Formula & Space group & Case & Functional & Result \\
\hline
Hf2S6Zr & C2/m & - & HSE06@PBE & theoretical smallest direct gap 1.967 eV \\
Al2PCl & Pmn21 & sheet, 2 layers & RPBE+D3 & ionization energy 6.02 eV \\